DFT results

Compound  System  Theory  Remark  Result
CN/W(110)  slab area 1.14 × 10⁻¹⁴ cm² per cell  r2SCAN+rVV10//rev-vdW-DF2  -  average formation energy per adsorbate at a coverage of 6.1 nm⁻², relative to gas-phase CH4, NH3 and H2 0.65 eV; average formation energy per adsorbate at a coverage of 7.0 nm⁻², relative to gas-phase CH4, NH3 and H2 0.72 eV
an adlayer of CH3O on Si/Ti-terminated C54-TiSi2(131) (axes a < b < c)  1.11 nm² cell  r2SCAN+rVV10//rev-vdW-DF2  not checked against measurements; at best metastable in rev-vdW-DF2  average formation energy per adsorbate at a coverage of 11.8 nm⁻², relative to gas-phase CH4, H2O and H2 0.57 eV
N(CH3)2-covered Al-terminated Al3Ta(110)  slab area 1.4 × 10⁻¹⁴ cm² per cell  optB88-vdW//rev-vdW-DF2  not checked against measurements  average formation energy per adsorbate at a coverage of 0.7 nm⁻², relative to gas-phase CH4, NH3 and H2 0.52 eV; average formation energy per adsorbate at a coverage of 1.4 nm⁻², relative to gas-phase CH4, NH3 and H2 0.53 eV; average formation energy per adsorbate at a coverage of 2.2 nm⁻², relative to gas-phase CH4, NH3 and H2 0.59 eV; average formation energy per adsorbate at a coverage of 2.9 nm⁻², relative to gas-phase CH4, NH3 and H2 0.62 eV; average formation energy per adsorbate at a coverage of 3.6 nm⁻², relative to gas-phase CH4, NH3 and H2 0.68 eV; average formation energy per adsorbate at a coverage of 4.3 nm⁻², relative to gas-phase CH4, NH3 and H2 0.76 eV
an adlayer of atomic H on Si-terminated PtSi(011) (axes b < a < c)  1.58 nm² cell  rev-vdW-DF2  not checked against measurements  E_f per adsorbate at 0.6 nm⁻² (average, referenced to H2(g)) -0.64 eV; E_f per adsorbate at 2.5 nm⁻² (average, referenced to H2(g)) -0.65 eV; E_f per adsorbate at 5.1 nm⁻² (average, referenced to H2(g)) -0.64 eV; E_f per adsorbate at 7.6 nm⁻² (average, referenced to H2(g)) -0.41 eV; E_f per adsorbate at 10.1 nm⁻² (average, referenced to H2(g)) -0.30 eV; E_f per adsorbate at 12.7 nm⁻² (average, referenced to H2(g)) -0.16 eV
layer of H adatoms on the (110) surface of CoSi2 with mixed Co-Si termination  slab area 1.21 × 10⁻¹⁴ cm² per cell  r2SCAN+rVV10//rev-vdW-DF2  not checked against measurements  E_f per adsorbate at 0.8 nm⁻² (average, referenced to H2(g)) -0.41 eV; E_f per adsorbate at 4.9 nm⁻² (average, referenced to H2(g)) -0.46 eV; E_f per adsorbate at 7.4 nm⁻² (average, referenced to H2(g)) -0.45 eV; E_f per adsorbate at 9.9 nm⁻² (average, referenced to H2(g)) -0.46 eV; E_f per adsorbate at 12.4 nm⁻² (average, referenced to H2(g)) -0.44 eV; E_f per adsorbate at 14.8 nm⁻² (average, referenced to H2(g)) -0.39 eV
(100) facet of HfN, Hf/N-terminated, with adsorbed NH2  slab area 1.03 × 10⁻¹⁴ cm² per cell  rev-vdW-DF2  not checked against measurements; the surface itself rearranges; the program warned about an electronic state  mean energy of formation per adsorbate from NH3(g) and H2(g) at 12.7 per nm² -0.89 eV; mean energy of formation per adsorbate from NH3(g) and H2(g) at 13.6 per nm² -0.71 eV; mean energy of formation per adsorbate from NH3(g) and H2(g) at 14.6 per nm² -0.51 eV
BH/Ru(10-11)  slab area 0.93 × 10⁻¹⁴ cm² per cell  r2SCAN+rVV10//rev-vdW-DF2  lies above a mixture of thinner and denser layers in rev-vdW-DF2  mean energy of formation per adsorbate from BH3(g) and H2(g) at 19.4 per nm² -1.88 eV
NH-covered Ru/Si-terminated RuSi(110) in the CsCl structure  slab area 0.97 × 10⁻¹⁴ cm² per cell  optB88-vdW//rev-vdW-DF2  not checked against measurements; lies above a mixture of thinner and denser layers in rev-vdW-DF2  mean energy of formation per adsorbate from NH3(g) and H2(g) at 6.2 per nm² -0.05 eV; mean energy of formation per adsorbate from NH3(g) and H2(g) at 8.2 per nm² -0.01 eV
CH3O* adlayer on Mo–Si-terminated tetragonal MoSi2(110)  slab area 1.25 × 10⁻¹⁴ cm² per cell  RPBE//rev-vdW-DF2  not checked against measurements; the surface itself rearranges  average formation energy per adsorbate at a coverage of 9.6 nm⁻², relative to gas-phase CH4, H2O and H2 1.52 eV
adlayer of iPr-amd on Ni(111)  1.32 nm² cell, iPr-amd: N,N'-diisopropylacetamidinate  rev-vdW-DF2  not checked against measurements; the surface itself rearranges; at best metastable in rev-vdW-DF2; a forced packing, past saturation  average formation energy per adsorbate at a coverage of 3.0 nm⁻², relative to gas-phase CH4, NH3 and H2 7.61 eV
an adlayer of CoCp on Co(0001)  1.33 nm² cell  RPBE//rev-vdW-DF2  not checked against measurements  mean formation energy per adsorbate at 0.8 per nm², against Co(s), CH4(g) and H2(g) 6.55 eV; mean formation energy per adsorbate at 1.5 per nm², against Co(s), CH4(g) and H2(g) 6.56 eV; mean formation energy per adsorbate at 2.3 per nm², against Co(s), CH4(g) and H2(g) 6.59 eV; mean formation energy per adsorbate at 3.0 per nm², against Co(s), CH4(g) and H2(g) 6.83 eV; mean formation energy per adsorbate at 4.5 per nm², against Co(s), CH4(g) and H2(g) 7.73 eV; mean formation energy per adsorbate at 5.3 per nm², against Co(s), CH4(g) and H2(g) 7.93 eV
layer of I adatoms on the (0001) surface of Ti5Si3 with mixed Si-Ti termination  slab area 1.44 × 10⁻¹⁴ cm² per cell  RPBE//rev-vdW-DF2  not checked against measurements; its magnetic state may differ from rev-vdW-DF2's; the program warned about an electronic state  E_f per adsorbate at 0.7 nm⁻² (average, referenced to I2(g)) -2.40 eV; E_f per adsorbate at 1.4 nm⁻² (average, referenced to I2(g)) -2.39 eV; E_f per adsorbate at 3.5 nm⁻² (average, referenced to I2(g)) -1.73 eV; E_f per adsorbate at 5.6 nm⁻² (average, referenced to I2(g)) -1.26 eV; E_f per adsorbate at 6.9 nm⁻² (average, referenced to I2(g)) -0.99 eV
NH-covered Si-terminated TiSi(210) surface (cell axes b < c < a)  slab area 0.97 × 10⁻¹⁴ cm² per cell  r2SCAN+rVV10//rev-vdW-DF2  not checked against measurements  mean energy of formation per adsorbate from NH3(g) and H2(g) at 1.0 per nm² -0.93 eV; mean energy of formation per adsorbate from NH3(g) and H2(g) at 4.1 per nm² -0.84 eV; mean energy of formation per adsorbate from NH3(g) and H2(g) at 6.2 per nm² -0.73 eV; mean energy of formation per adsorbate from NH3(g) and H2(g) at 8.2 per nm² -0.70 eV; mean energy of formation per adsorbate from NH3(g) and H2(g) at 9.2 per nm² -0.62 eV; mean energy of formation per adsorbate from NH3(g) and H2(g) at 10.3 per nm² -0.55 eV
layer of Cl adatoms on the Si-terminated (110) surface of Mo3Si  slab area 1.35 × 10⁻¹⁴ cm² per cell  r2SCAN+rVV10//rev-vdW-DF2  not checked against measurements; the surface itself rearranges  E_f per adsorbate at 10.3 nm⁻² (average, referenced to Cl2(g)) -1.81 eV; E_f per adsorbate at 11.8 nm⁻² (average, referenced to Cl2(g)) -1.63 eV
NH-covered Si-terminated IrSi(011) (cell axes b < a < c)  slab area 1.57 × 10⁻¹⁴ cm² per cell  rev-vdW-DF2  not checked against measurements; the surface itself rearranges; lies above a mixture of thinner and denser layers in rev-vdW-DF2  mean energy of formation per adsorbate from NH3(g) and H2(g) at 12.7 per nm² 0.40 eV; mean energy of formation per adsorbate from NH3(g) and H2(g) at 14.0 per nm² 0.52 eV; mean energy of formation per adsorbate from NH3(g) and H2(g) at 14.6 per nm² 0.60 eV
an adlayer of CH3CH(CH3)O on Al-terminated Al3Ti(110)  1.4 nm² cell  optB88-vdW//rev-vdW-DF2  not checked against measurements; the surface itself rearranges; at best metastable in rev-vdW-DF2; may be far too high, as forms that rebuild the surface were set aside  average formation energy per adsorbate at a coverage of 7.1 nm⁻², relative to gas-phase CH4, H2O and H2 1.51 eV
SiCl-covered Ni-terminated δ-Ni2Si(100), indexed with b < a < c  slab area 1.05 × 10⁻¹⁴ cm² per cell  rev-vdW-DF2  not checked against measurements; lies above a mixture of thinner and denser layers in rev-vdW-DF2  average formation energy per adsorbate at a coverage of 2.9 nm⁻², relative to gas-phase SiH4, HCl and H2 -1.89 eV; average formation energy per adsorbate at a coverage of 3.8 nm⁻², relative to gas-phase SiH4, HCl and H2 -1.89 eV
an adlayer of MeCp on Pt(111)  1.29 nm² cell  r2SCAN+rVV10//rev-vdW-DF2  not checked against measurements  mean energy of formation per adsorbate from CH4(g) and H2(g) at 0.8 per nm² 4.73 eV; mean energy of formation per adsorbate from CH4(g) and H2(g) at 1.6 per nm² 4.90 eV; mean energy of formation per adsorbate from CH4(g) and H2(g) at 2.3 per nm² 5.01 eV; mean energy of formation per adsorbate from CH4(g) and H2(g) at 3.1 per nm² 5.42 eV
an adlayer of atomic N on Al/Rh-terminated RhAl(110)  1.01 nm² cell  r2SCAN+rVV10//rev-vdW-DF2  not checked against measurements; the surface itself rearranges  E_f per adsorbate at 5.9 nm⁻² (average, referenced to N2(g)) 0.12 eV; E_f per adsorbate at 7.9 nm⁻² (average, referenced to N2(g)) 0.22 eV; E_f per adsorbate at 9.9 nm⁻² (average, referenced to N2(g)) 0.26 eV; E_f per adsorbate at 11.9 nm⁻² (average, referenced to N2(g)) 0.33 eV
layer of Cl adatoms on the (110) surface of CoAl with mixed Al-Co termination  slab area 0.91 × 10⁻¹⁴ cm² per cell  optB88-vdW//rev-vdW-DF2  not checked against measurements; the surface itself rearranges  E_f per adsorbate at 11.0 nm⁻² (average, referenced to Cl2(g)) -1.77 eV
HCOO/Mo(110)  slab area 1.12 × 10⁻¹⁴ cm² per cell  RPBE//rev-vdW-DF2  -  average formation energy per adsorbate at a coverage of 11.6 nm⁻², relative to gas-phase H2O, CH4 and H2 2.37 eV
CN* on Si-terminated tetragonal WSi2(112)  slab area 1.24 × 10⁻¹⁴ cm² per cell  RPBE//rev-vdW-DF2  not checked against measurements; the surface itself rearranges; lies above a mixture of thinner and denser layers in rev-vdW-DF2  average formation energy per adsorbate at a coverage of 6.4 nm⁻², relative to gas-phase CH4, NH3 and H2 3.11 eV; average formation energy per adsorbate at a coverage of 8.0 nm⁻², relative to gas-phase CH4, NH3 and H2 3.17 eV
adlayer of Cp on Ni/Si-terminated NiSi(111)  slab area 1.16 × 10⁻¹⁴ cm² per cell  r2SCAN+rVV10//rev-vdW-DF2  not checked against measurements; the surface itself rearranges  mean energy of formation per adsorbate from CH4(g) and H2(g) at 3.5 per nm² 5.44 eV; mean energy of formation per adsorbate from CH4(g) and H2(g) at 4.3 per nm² 5.87 eV
C2H5/Ir(111)  slab area 1.03 × 10⁻¹⁴ cm² per cell  rev-vdW-DF2  -  mean energy of formation per adsorbate from CH4(g) and H2(g) at 6.8 per nm² 1.10 eV; mean energy of formation per adsorbate from CH4(g) and H2(g) at 7.8 per nm² 1.30 eV; mean energy of formation per adsorbate from CH4(g) and H2(g) at 8.7 per nm² 1.59 eV